The recoil ejection of F from the surface of hydroxylated monoclinic HfO2(-111), with 2.3 terminal OH and 2.3 bridging OH per nm², then modified (OH replaced by F: 3.1 per nm²) (kick along the outward normal to the F atom, which has 2 F-Hf bonds to the surface and lies 0.81 Å below the highest atom, 1.31 nm² cell at 0 K) was studied in DFT-r2SCAN (remark: not checked against measurements), where its neutral F removal energy at frozen geometry equals 7.03 eV.

Within r²SCAN+rVV10 on r²SCAN geometries, the recoil ejection of SiO2 from the surface of Si0.5Ge0.5(100)-(2×1), with one H on each dimer atom, then modified (added O: 3.3 per nm²) (kick along the outward normal to the group SiO2 as a whole with ligands that it shared with its neighbours, which has 1 Si-Ge, 1 Si-O and 2 O-Si bonds to the surface and whose Si lies 2.69 Å below the highest atom, 1.22 nm² cell at 0 K) (remark: not checked against measurements) is found to have an E<sub>removal</sub> (neutral SiO<sub>2</sub> to infinite separation, unrelaxed) of 13.56 eV.

Within PBEsol on r²SCAN geometries, the recoil ejection of Cl from the surface of (110) surface of molybdenum, initially bare, with 10.7 chlorine atoms added per square nanometer (outermost Cl atom with 1 Cl-Mo bond to the surface, recoil along the outward surface normal, 0.84 nm² cell, 0 K) (remark: the same calculation in r2SCAN missed its lab check on differences between elements' cohesive energies) is found to have a neutral Cl removal energy at frozen geometry of 3.64 eV.

The recoil ejection of Al from the surface of (110) surface of aluminum, initially bare, with 2.2 oxygen atoms added per square nanometer (Al given momentum along the outward surface normal, 6 Al-Al and 2 Al-O bonds to the rest of the surface, Δz = 1.29 Å below the highest atom, 0.90 nm² cell, 0 K) was studied in RPBE on r²SCAN geometries (remark: the same calculation in r2SCAN missed its lab check on differences between elements' cohesive energies), where its neutral Al removal energy at frozen geometry equals 4.51 eV.